Compound; Space group; Theory; Result
NbSi2C3; P3m1; PBEsol; V/N 11.5 Å³/atom
SrAg2Te2; P-3m1; LDA; lowest optical phonon frequency at Γ (imaginary shown as negative) 31.77 1/cm